With HSE06, we obtain for In2SnS (space group I-42d) (+4.5% biaxial strain in the (001) plane) a calculated band gap Eg of 0.00 eV.

With PET-OMat-S (machine-learned potential), we obtain for Ir4WMoSi2 (space group P4/mmm) an enthalpy of formation of -0.42 eV atom⁻¹.

Calculations on GaAgTi (space group P63/mmc) (+1.5% biaxial strain in the (0001) plane) with r²SCAN yield a length of lattice vector a of 4.491 angstrom, a c-axis lattice parameter of 5.711 angstrom, a calculated density of 7.508 g/cm3, a nearest-neighbor distance averaged over all atoms of 2.680 angstrom, a min. Ag–1NN distance of 2.593 angstrom and a longest Ag bond length in the first coordination shell of 2.960 angstrom.

Calculations on NbHfAgC (space group P2/m) with r²SCAN yield an enthalpy of formation of -0.45 eV atom⁻¹.

With GGA-PBEsol, we obtain for NiRu4Ge5 (space group C2/m) a calculated density of 10.24 g/cm3, a nearest-neighbor distance averaged over all atoms of 2.568 angstrom, a length of lattice vector a of 12.61 angstrom, a b-axis lattice constant of 4.246 angstrom, a c-axis lattice parameter of 5.191 angstrom and a ∠(a, c) of the conventional cell of 105.4 °.

With GGA-PBEsol, we obtain for AgSe (space group I4/m) (+2.4% uniaxial strain along [001]) a N(E) within ~0.2 eV of EF of 0.333 states/eV per atom, a ΔE vs. the undeformed cell of 5.064 meV/atom and a uniaxial stress σ (positive in tension) of 2.730 GPa.

With r²SCAN+D4, we obtain for B3Al3As2Sb4 (space group P3m1) a N(E) within ~0.4 eV of EF of 0.154 states/eV per atom.

Calculations on AlCoMg2 (space group P63/mmc) with HSE12 yield a N(E) within ~0.2 eV of EF of 0.450 states/eV per atom.

Calculations on Ga5P3As2 (space group C2) (-3% biaxial strain in the (010) plane) with rSCAN yield a hole effective mass mh* harmonically averaged over directions of 0.200 m_0.

Calculations on CuNb7 (space group I4/mmm) with r²SCAN yield a V/N of 17.3 Å^3/atom.

Calculations on CrNb4TaC3 (space group Cm) with r²SCAN yield a ⟨dNN⟩ (Cr site, 3-fold coordination) of 2.013 angstrom.

Calculations on W3Zr2Nb3 (space group Immm) (+3.6% shear strain between [100] and [001]) with GGA-PBEsol yield a N(E) within ~0.2 eV of EF of 1.062 states/eV per atom, a ΔE vs. the undeformed cell of 3.582 meV/atom and a shear component of the stress tensor of 1.870 GPa.

Calculations on Pt7W (space group Fm-3m) with GGA-PBEsol (remark: without LO-TO splitting) yield a maximum zone-center phonon frequency (no LO-TO splitting) of 198 cm-1.

With r²SCAN-L, we obtain for Al4Ni2WTi (space group Pmm2) an enthalpy of formation of -0.30 eV atom⁻¹.

With GGA-PBEsol, we obtain for Ta5TiGa2C2 (space group Amm2) a N(E) within ~0.2 eV of EF of 0.449 states/eV per atom, a Voigt–Reuss–Hill shear modulus of 106.2 GPa, a Young's modulus E in the Hill approximation of 274.5 GPa, a Poisson's ratio νH in the Hill approximation of 0.293, a longitudinal sound velocity vl (polycrystalline) of 5.281 km/s and an aggregate shear-wave velocity VS of 2.859 km/s.

With GGA-PBEsol, we obtain for Ag2Al2STe3 (space group P1) (P1 order with 42% unlike pairs) a CBM effective mass of 0.14 m_0.

With HSE06+D3(BJ), we obtain for CaZnAsI (space group R-3m) a CBM effective mass of 0.17 m_0.

Calculations on Pb2RaP2 (space group P-3m1) with TM yield an enthalpy of formation of -0.29 eV atom⁻¹.

With PBEsol+DMFT, we obtain for CaRhAs (space group P213) a maximum long-time d-shell magnetic moment in the paramagnetic phase of 0.038 Bohr magnetons, a maximum short-time (τ = 0) d-shell moment of 1.100 Bohr magnetons and a quasiparticle mass enhancement of 1.057.

Calculations on Zn4O3Se (space group I-42m) with RPA@r²SCAN (remark: doubtful: it includes the strain energy of another functional's geometry) yield an enthalpy of formation of -1.40 eV atom⁻¹.

With r²SCAN+D3(BJ), we obtain for CSe2 (space group P42/mnm) (at 0.5 GPa) (remark: doubtful) a CBM effective mass of 0.89 m_0.

Calculations on MgNi8 (space group I4/mmm) (on the lattice of Ni8Al) with GGA-PBEsol yield a N(E) within ~0.2 eV of EF of 1.500 states/eV per atom, a degree of spin polarisation around EF of -68.52 %, a Voigt–Reuss–Hill shear modulus of 100.7 GPa, a Young's modulus E in the Hill approximation of 261.6 GPa, a C11 of 381.5 GPa and a C12 of 92.27 GPa.

Calculations on YMo4Cu3O12 (space group Im-3) with rMS-RPBEl yield a N(E) within ~0.4 eV of EF of 0.513 states/eV per atom.

Calculations on BiAlBa6Sb (space group P-6) with GGA-PBEsol yield a N(E) within ~0.2 eV of EF of 0.973 states/eV per atom.

With GGA-PBEsol, we obtain for MnMg3O4 (space group Pmmm) (+1.6% biaxial strain in the (010) plane, other dimensions held) a largest on-site spin moment of 4.336 Bohr magnetons, a spin-orbit-induced magnetic anisotropy energy (positive for an easy axis) of 0.003 meV/atom, a magnetocrystalline anisotropy energy density (positive for an easy axis) of 0.051 MJ/m³, an orbital part of the moment on the most strongly magnetic element of -0.001 Bohr magnetons, a ΔE vs. the undeformed cell of 5.060 meV/atom and an average in-plane stress (tensile positive) of 5.423 GPa.

Calculations on Hf2IrSi2 (space group C2/m) (at 4 GPa) with r²SCAN yield a V/N of 16.1 Å^3/atom.

With SOGGA, we obtain for CdBH5 (space group C2/c) a V/N of 9.5 Å^3/atom.

With r²SCAN+D4, we obtain for C2H4S2 (space group Pna21) (+2.25% shear strain between [010] and [100]) (remark: doubtful: the cell may not be fully relaxed) a ΔE vs. the undeformed cell of 0.031 meV/atom.

With GGA-PBEsol, we obtain for Ni2WTiSi2 (space group P21/m) (at 5 GPa) a V/N of 12.3 Å^3/atom.

Calculations on Ga4AlN2As3 (space group Imm2) with PET-MAD-S 1.6 (machine-learned potential) yield a V/N of 17.3 Å^3/atom.

With optB88-vdW, we obtain for Ni8Co3 (space group C2/m) a total magnetic moment per atom of 0.90 Bohr magnetons per atom.

With GLLB-SC, we obtain for C4H5IN2O (space group P-1) (at 4 GPa) a calculated direct gap Eg,dir of 4.959 eV.